DFT results

When SrIr4Bi12 (space group Im-3) is calculated with r²SCAN+rVV10, the total magnetic moment per atom is 0.0 μ_B/atom.